Formula & Symmetry & Method & Remark & Total magnetic moment per atom [μ_B/atom] \\
\hline
BaCr2Te4 & Pnma, no. 62 & r²SCAN+rVV10 & the magnetic order is undecided & 0.86 \\
Sn3S5 & P-1, no. 2 & r²SCAN+rVV10 & - & 0.00 \\
FeTa2Te6 & P-1 & r²SCAN+rVV10 & - & 0.00 \\
GdV & P-1, no. 2 & r²SCAN & - & 3.94 \\
Lu4FeCo3C4 & P42/mmc, no. 131 & r²SCAN & - & 0.00 \\
InTi2RuO5 & P21/m, no. 11 & r²SCAN+U & - & 0.00 \\
Ti2GeO5 & P21/c, no. 14 & r²SCAN+U+rVV10 & - & 0.00 \\
Ca3Sb & P42/n & r²SCAN & the magnetic order is undecided & 0.04 \\
Al2BN3 & C2, no. 5 & r²SCAN & - & 0.00 \\
PbCrO4 & P21/c & r²SCAN+rVV10 & - & 0.00 \\
Fe3Rh4Ga & P42/mmc, no. 131 & r²SCAN & - & 1.66 \\
PbSc2O2 & I4/mmm, no. 139 & r²SCAN & - & 0.00 \\